Calculated properties

- sapphire (Al2O3), nitrogen–magnesium complex (N_O–Mg_Al), charge +2, atom: Mg with 5 O at 1.87 to 2.13 Å and 1 N at 2.13 Å, part of the defect: r2SCAN Bader charge of Mg (ground state) 1.65 e
- orthorhombic Mo2C (Pbcn), magnesium interstitial migration, axes a < c < b: r2SCAN Bader charge of Mg (in the lowest state) 1.53 e, magnetic moment of Mg (in the lowest state) 0 μB, relaxation volume (in the lowest state) 13.1 Å³, shortest Mg-C distance (in the lowest state) 2.32 Å, shortest Mg-Mo distance (in the lowest state) 2.36 Å